{"compound": "ordered Mg0.8Cd0.2Ag", "space_group": "P4/mmm", "method": "GGA-PBEsol", "density of states within about 0.4 eV of the Fermi level [states/eV per atom]": 0.277}
{"compound": "SiGe4C7", "space_group": "Cm", "method": "LDA", "density of states within about 0.4 eV of the Fermi level [states/eV per atom]": 0.147}
{"compound": "FeScInS4", "space_group": "Imma", "method": "GGA-PBEsol", "density of states within about 0.4 eV of the Fermi level [states/eV per atom]": 0.433, "spin polarisation near the Fermi level [%]": -97.37, "largest spin moment on one atom [μB]": 3.270}
{"compound": "Sb4As3Br3", "space_group": "P-1", "system": "chlorine atom occupying a bromine lattice site (next to 6 Sb), sublattice concentration 1/9", "method": "LDA", "density of states within about 0.4 eV of the Fermi level [states/eV per atom]": 0.207}
{"compound": "SrCd", "space_group": "Pm-3m", "system": "neutral strontium vacancy, 32 atoms/cell", "method": "PBE+D3(BJ)", "density of states within about 0.4 eV of the Fermi level [states/eV per atom]": 0.752}
{"compound": "diniobium carbide (Nb2C)", "space_group": "P-3m1", "system": "boron atom occupying a carbon lattice site, sublattice concentration 1/9", "method": "GGA-PBE", "density of states within about 0.4 eV of the Fermi level [states/eV per atom]": 0.537}
{"compound": "HfSn2", "space_group": "P6_222", "system": "titanium atom occupying a hafnium lattice site, doped with 11.1% titanium", "method": "r2SCAN+SOC", "density of states within about 0.4 eV of the Fermi level [states/eV per atom]": 0.398}
{"compound": "BaIr2P2", "space_group": "I4/mmm", "system": "neutral iridium-on-phosphorus antisite defect, 25 atoms/cell", "method": "LDA", "density of states within about 0.4 eV of the Fermi level [states/eV per atom]": 0.335}
{"compound": "HfWN2", "space_group": "P-6", "method": "r²SCAN", "density of states within about 0.4 eV of the Fermi level [states/eV per atom]": 0.146}
{"compound": "ordered NbS1.25Se0.75", "space_group": "P3m1", "method": "r²SCAN", "remark": "doubtful: the average over energy may be far from the value at the Fermi level itself, and can even change the other way", "density of states within about 0.4 eV of the Fermi level [states/eV per atom]": 0.673}
{"compound": "TaMoS4", "space_group": "P-6m2", "system": "chlorine atom occupying a sulfur lattice site (next to 3 Ta), biaxial ε_∥ = -1% on (0001), 25% Cl", "method": "rSCAN", "remark": "doubtful: the average over energy may be far from the value at the Fermi level itself, and can even change the other way", "density of states within about 0.4 eV of the Fermi level [states/eV per atom]": 0.042}
{"compound": "RuZrTiN3", "space_group": "P3m1", "method": "SCAN", "density of states within about 0.4 eV of the Fermi level [states/eV per atom]": 0.343}
{"compound": "rock-salt indium nitride", "space_group": "Fm-3m", "system": "neutral boron interstitial, 32 atoms/cell", "method": "GGA-PBE", "remark": "doubtful", "density of states within about 0.4 eV of the Fermi level [states/eV per atom]": 0.076}
{"compound": "Hf3CN2", "space_group": "C2/c", "system": "fluorine atom occupying a nitrogen lattice site (site 1 of 2), sublattice concentration 1/12", "method": "GGA-PBE", "density of states within about 0.4 eV of the Fermi level [states/eV per atom]": 0.256}
{"compound": "LiNiP2O7", "space_group": "C2", "system": "neutral phosphorus vacancy, 33 atoms/cell", "method": "GGA-PBEsol", "density of states within about 0.4 eV of the Fermi level [states/eV per atom]": 0.226, "spin polarisation near the Fermi level [%]": -7.43, "net spin moment of the cell [μB]": 3.133, "largest spin moment on one atom [μB]": 1.084}
{"compound": "Mg3Ni18Pt2B6", "space_group": "Cm", "system": "far pair", "method": "r²SCAN", "remark": "doubtful", "density of states within about 0.4 eV of the Fermi level [states/eV per atom]": 0.684}
{"compound": "ordered Ba1.5Sr0.5HgBi2", "space_group": "Cm", "method": "GGA-PBEsol", "density of states within about 0.4 eV of the Fermi level [states/eV per atom]": 0.259, "energy of mixing from Ba2HgBi2 and Sr2HgBi2 in the Ibam structure [meV/atom]": 5.527}
{"compound": "ordered Hf0.5Zr0.5SeTe", "space_group": "P2/m", "system": "neutral zirconium vacancy, 24 atoms/cell", "method": "optB88-vdW", "density of states within about 0.4 eV of the Fermi level [states/eV per atom]": 0.365}
{"compound": "Pt3Ga", "space_group": "R-3m", "method": "GGA-PBEsol", "density of states within about 0.4 eV of the Fermi level [states/eV per atom]": 0.566}
{"compound": "SrCu2Sb2", "space_group": "P4/nmm", "method": "r²SCAN", "density of states within about 0.4 eV of the Fermi level [states/eV per atom]": 0.265}
{"compound": "TaWGeSi3", "space_group": "Amm2", "method": "GGA-PBEsol", "density of states within about 0.4 eV of the Fermi level [states/eV per atom]": 0.265}
{"compound": "PdPtTe2", "space_group": "Pm", "method": "WC", "density of states within about 0.4 eV of the Fermi level [states/eV per atom]": 0.273}
{"compound": "ordered W0.5Mo0.5SeTe", "space_group": "Pm", "method": "r2SCAN+rVV10", "density of states within about 0.4 eV of the Fermi level [states/eV per atom]": 0.241}
{"compound": "Y3TlP4", "space_group": "Pm-3m", "method": "LDA", "density of states within about 0.4 eV of the Fermi level [states/eV per atom]": 0.297}
{"compound": "ZrMoN2", "space_group": "P-6", "system": "neutral Mo vacancy (site 2 of 3), 36-atom cell", "method": "GGA-PBEsol", "density of states within about 0.4 eV of the Fermi level [states/eV per atom]": 0.343}
{"compound": "WNbSi4", "space_group": "C2/m", "system": "Ta substituting for Nb, 1 in 6", "method": "GGA-PBE", "density of states within about 0.4 eV of the Fermi level [states/eV per atom]": 0.265}
{"compound": "Hf2Ti3CN4", "space_group": "R-3m", "system": "B substituting for N (next to 3 Hf and 3 Ti), 8.33% B", "method": "GGA-PBEsol", "density of states within about 0.4 eV of the Fermi level [states/eV per atom]": 0.321}
{"compound": "Fe2Co3Ni3", "space_group": "P4mm", "system": "platinum atom occupying a cobalt lattice site (next to 4 Co, 4 Fe and 4 Ni), doped with 16.7% platinum", "method": "GGA-PBEsol", "density of states within about 0.4 eV of the Fermi level [states/eV per atom]": 0.902, "spin polarisation near the Fermi level [%]": -42.71, "net spin moment of the cell [μB]": 22.32, "largest spin moment on one atom [μB]": 2.683}
{"compound": "ordered Hf0.2Zr0.8N", "space_group": "R-3m", "system": "oxygen atom occupying a nitrogen lattice site (site 3 of 3), doped with 20% oxygen", "method": "revTPSS", "density of states within about 0.4 eV of the Fermi level [states/eV per atom]": 0.344}
{"compound": "MgAl", "space_group": "P2/m", "system": "Li substituting for Mg (13-fold site), 16.7% Li", "method": "LDA", "density of states within about 0.4 eV of the Fermi level [states/eV per atom]": 0.404}
{"compound": "AgCu", "space_group": "P4/nmm", "system": "Cd substituting for Cu, 6.25% Cd", "method": "GGA-PBEsol", "remark": "doubtful: the k-mesh, or the interpolation on it, may be too coarse", "density of states within about 0.4 eV of the Fermi level [states/eV per atom]": 0.285}
{"compound": "ordered TiNiGe0.5Si0.5", "space_group": "Pmn2_1", "method": "r²SCAN", "density of states within about 0.4 eV of the Fermi level [states/eV per atom]": 0.468}